Calculated properties

DFT-r2SCAN run on WC (P-6m2), interstitial F, under 1 bar of F2, if no compound forms (remark: not checked against measurements) finished: log10 of the solubility in F atoms per host atom (100 °C) = -37.1, log10 of the solubility in F atoms per host atom (400 °C) = -22.9, log10 of the solubility in F atoms per host atom (800 °C) = -16.3
DFT-r2SCAN run on ZrSi2 (Cmcm), fluorine interstitial defect, F2 partial pressure of 1 bar, provided no compound precipitates (remark: not checked against measurements; beyond the dilute limit, so only a formal value) finished: log10 of the solubility in F atoms per host atom (100 °C) = 7.6, log10 of the solubility in F atoms per host atom (400 °C) = 2.2, log10 of the solubility in F atoms per host atom (800 °C) = -0.2
RPBE on rescaled r2SCAN geometries run on Nb (Im-3m), fluorine interstitial defect, p(HF) = p(H2) = 1 bar, assuming no compound formation (remark: not checked against measurements) finished: log10 of the solubility in F atoms per host atom (100 °C) = -20.9, log10 of the solubility in F atoms per host atom (400 °C) = -13.3, log10 of the solubility in F atoms per host atom (800 °C) = -9.7
RPBE on rescaled r2SCAN geometries run on RuO2 (P42/mnm), fluorine interstitial defect, F2 partial pressure of 1 bar, provided no compound precipitates (remark: not checked against measurements; run without spin, though r2SCAN would give the crystal moments) finished: log10 of the solubility in F atoms per host atom (100 °C) = -34.7, log10 of the solubility in F atoms per host atom (400 °C) = -20.9, log10 of the solubility in F atoms per host atom (800 °C) = -14.4
RPBE on rescaled r2SCAN geometries run on MoN (Pnma), fluorine interstitial defect, p(HF) = p(H2) = 1 bar, assuming no compound formation (remark: not checked against measurements; the defect's cell may have distorted, which slightly raises its energy) finished: log10 of the solubility in F atoms per host atom (100 °C) = -69.2, log10 of the solubility in F atoms per host atom (400 °C) = -40.7, log10 of the solubility in F atoms per host atom (800 °C) = -27.5
PBEsol on rescaled r2SCAN geometries run on TiC (Fm-3m), interstitial F, F takes a site of C and pushes that atom out, under 1 bar each of HF and H2, if no compound forms (remark: not checked against measurements) finished: log10 of the solubility in F atoms per host atom (100 °C) = -30.1, log10 of the solubility in F atoms per host atom (400 °C) = -18.5, log10 of the solubility in F atoms per host atom (800 °C) = -13.0